Simulation summary

Compound  Symmetry  Theory  Calculated density [g/cm3]  Energy above the convex hull of competing phases [meV/atom]  E_coh [eV/atom]  D(E_F) [per eV per atom]
ReW2BaN6  Amm2, orthorhombic  r2SCAN meta-GGA  8.79  197  5.84  0.66